Calculated properties

TiMoGe4(110) slab [No. 22], film 8.5 angstroms in thickness / DFT (r2SCAN) / electronic density of states near the Fermi level (within about 0.2 eV): 0.455 states/eV per atom
HfTi2O, (100) film, about 9 Å thick (on the ordered crystal's own axes) / hybrid DFT (HSE06) / electronic density of states near the Fermi level (within about 0.2 eV): 0.368 states/eV per atom
Ta5NbMo6 [Immm], (001) surface, 20.3 Å film / DFT (PBEsol) / electronic density of states near the Fermi level (within about 0.2 eV): 0.732 states/eV per atom
In2Sn7(10-10) slab [No. 162], film 9.9 angstroms in thickness / hybrid DFT (HSE06) (remark: doubtful: the cells may differ in a second way, such as a distortion that only some of them made, so their differences needn't come from the stated change) / electronic density of states near the Fermi level (within about 0.2 eV): 0.373 states/eV per atom
AgS2(001) slab [No. 205], film 12.2 angstroms in thickness / hybrid DFT (HSE06) / electronic density of states near the Fermi level (within about 0.2 eV): 0.408 states/eV per atom
Sc4Ga2O [No. 139] / SOGGA / electronic density of states near the Fermi level (within about 0.2 eV): 0.545 states/eV per atom
Sc4AsSe4(110) slab [No. 87], film 12.0 angstroms in thickness / GAM / electronic density of states near the Fermi level (within about 0.2 eV): 0.362 states/eV per atom
PdCu2(001) slab [No. 139], film 13.4 angstroms in thickness / DFT (r2SCAN) / electronic density of states near the Fermi level (within about 0.2 eV): 0.295 states/eV per atom
AuPd2InSn2(10-10) slab [No. 164], film 15.9 angstroms in thickness / optPBE-vdW / electronic density of states near the Fermi level (within about 0.2 eV): 0.481 states/eV per atom
HfNb2Ga2 [P4/mbm], (100) surface, 14.0 Å film / hybrid DFT (HSE06) / electronic density of states near the Fermi level (within about 0.2 eV): 0.658 states/eV per atom
Mg2InN(11-20) slab [No. 194], film 6.4 angstroms in thickness / DFT (r2SCAN) (remark: doubtful: the cells may differ in a second way, such as a distortion that only some of them made, so their differences needn't come from the stated change) / electronic density of states near the Fermi level (within about 0.2 eV): 0.239 states/eV per atom
Fe2Co2Ni [No. 160] / HSE12s / electronic density of states near the Fermi level (within about 0.2 eV): 0.362 states/eV per atom / spin polarization ratio near the Fermi energy: -42.82 % / largest on-site spin moment: 3.401 Bohr magnetons
Ag5Al3(100) slab [No. 12], film 4.6 angstroms in thickness / TM / electronic density of states near the Fermi level (within about 0.2 eV): 0.382 states/eV per atom
Ti2MoAl, thin (110)-oriented layer, t ≈ 14 Å, outermost Ti atoms replaced with W / HSEsol / electronic density of states near the Fermi level (within about 0.2 eV): 0.471 states/eV per atom
Ta2TiPt2Se10 [Cm], sheet, 2 layers / rVV10 / electronic density of states near the Fermi level (within about 0.2 eV): 0.337 states/eV per atom
Co2PtTe6(10-10) slab [No. 162], film 11.6 angstroms in thickness / hybrid DFT (HSE06) / electronic density of states near the Fermi level (within about 0.2 eV): 0.368 states/eV per atom
Fe3Co2Ni(110) slab [No. 99], film 3.5 angstroms in thickness / HISS / electronic density of states near the Fermi level (within about 0.2 eV): 0.120 states/eV per atom / spin polarization ratio near the Fermi energy: 98.88 % / largest on-site spin moment: 3.319 Bohr magnetons
Ba2Pt3Zn6(10-10) slab [No. 189], film 6.8 angstroms in thickness / DFT (PBEsol) / electronic density of states near the Fermi level (within about 0.2 eV): 0.417 states/eV per atom
Nb3Ru4Al(110) slab [No. 123], film 10.8 angstroms in thickness / hybrid DFT (HSE06) / electronic density of states near the Fermi level (within about 0.2 eV): 0.377 states/eV per atom
BaSrPt [P3m1] / DFT (PBEsol) / electronic density of states near the Fermi level (within about 0.2 eV): 0.421 states/eV per atom / G_VRH: 7.35 GPa / Young's modulus (Voigt–Reuss–Hill average): 19.32 GPa / elastic stiffness constant C11: 39.06 GPa / elastic stiffness constant C12: 12.06 GPa / elastic stiffness constant C13: 9.73 GPa
PtAg2(100) slab [No. 10], film 6.9 angstroms in thickness / HISS / electronic density of states near the Fermi level (within about 0.2 eV): 0.344 states/eV per atom
V2In(100) slab [No. 139], film 7.9 angstroms in thickness / HSE12s / electronic density of states near the Fermi level (within about 0.2 eV): 0.571 states/eV per atom
TiIr, thin (010)-oriented layer, film thickness ca. 8 Å, Miller indices {110} in the underlying tetragonal lattice, Co substitution at the outermost Ir positions / r2SCAN-L / electronic density of states near the Fermi level (within about 0.2 eV): 1.130 states/eV per atom
ZrTa2C3(010) slab [No. 15], film 9.6 angstroms in thickness / hybrid DFT (HSE06) / electronic density of states near the Fermi level (within about 0.2 eV): 0.261 states/eV per atom